Calculations on GaP3N6 (space group P21/c) with r2SCAN+rVV10 yield a formation energy of -0.5 eV per atom.

With r²SCAN, we obtain for the (212) face of Mo$_3$Mn (space group P4/mmm) an E$_{vac}$ − E$_F$ of 4.1 eV.

With r2SCAN+rVV10, we obtain for MgTaSbO$_6$ (space group P321) a formation energy of -2.6 eV per atom.

With r2SCAN+rVV10, we obtain for the (011) surface of K2PrCl5 (space group Pnma) a surface formation energy of 0.3 J m-2.

With r²SCAN, we obtain for Zn$_2$V$_2$O$_7$ (space group P-1) a calculated bandgap of 2.4 eV.

With r2SCAN+rVV10, we obtain for Zn$_3$O$_2$Se (space group P6$_1$) a volume per atom of 15 Å^3/atom.

Calculations on the (210) face of Tb$_2$CdGe$_2$ (space group P4/mbm) with r²SCAN yield a surface formation energy of 1.2 J m-2.

Calculations on Nb$_2$V$_5$Cu$_3$ (space group Amm2) with r²SCAN yield a magnetic moment per atom of 0.0 μ_B/atom.

With r²SCAN, we obtain for Y$_3$HfPt$_4$PbBi$_3$ (space group P-43m) a K$_0$ of 104 GPa.

Calculations on ordered Hf$_{0.5}$Zr$_{0.5}$Pd$_3$ (space group R-3m) with r²SCAN yield a mass density of 11.87 g/cm³, an energy relative to the most stable decomposition products of 16 meV atom⁻¹, an E$_{coh}$ of 5.43 eV per atom and a D(E$_F$) of 0.31 per eV per atom.

With r²SCAN, we obtain for ZnAl$_2$Se$_4$ (space group P-3m1) a magnetic moment per atom of 0.0 μ_B/atom.

With r2SCAN+U+rVV10, we obtain for Co$_2$ClF$_3$ (space group P-1) a formation energy of -2.0 eV per atom.

Calculations on Ag3ScZrTe5 (space group Pnma) with r2SCAN+rVV10 yield a calculated bandgap of 0.2 eV.

Calculations on Ca$_5$Bi$_6$NiO$_{12}$Cl$_6$ (space group Amm2) (NM calculation) with r2SCAN+rVV10 yield a formation energy of -2.1 eV per atom.

Calculations on ScTaO$_3$ (space group C2) (NM calculation) with r2SCAN+U yield a volume per atom of 11 Å^3/atom.

With HSE, we obtain for GaMoO4 (space group C2/m) a calculated smallest direct gap of 2.15 eV.

Calculations on BaCaPd$_2$O$_5$ (space group P4/nbm) with r²SCAN yield a mass density of 6.41 g/cm³, an energy relative to the most stable decomposition products of 125 meV atom⁻¹, an E$_{coh}$ of 4.62 eV per atom and a D(E$_F$) of 0.06 per eV per atom.

Calculations on LiAlTe2 (space group I-42d) with HSE yield a formation energy of -0.9 eV per atom.

With r²SCAN, we obtain for ErFe3N4 (space group P3121) (remark: 4f moments left out; the magnetic order is undecided) a magnetic moment per atom of 0.2 μ_B/atom.

With r2SCAN+rVV10, we obtain for Rb$_{12}$GaGe$_4$NbS$_{18}$ (space group Cm) a volume per atom of 30 Å^3/atom.

With r2SCAN+rVV10, we obtain for Bi$_2$NbO$_5$ (space group P2$_1$/c) a calculated bandgap of 1.6 eV.

With r2SCAN+rVV10, we obtain for NaCl-type ThGe a K$_0$ of 93 GPa.

With rev-vdW-DF2, we obtain for Hf3Te7 (space group P-3) a calculated bandgap of 0.0 eV.

With r²SCAN, we obtain for CuIrO$_2$ (space group P6$_3$/mmc) a formation energy of -0.6 eV per atom.